With r2SCAN, we obtain for ordered SnTe₀.₂S₀.₈ (space group Cc, monoclinic) a volume of 27.8 Å³ per atom.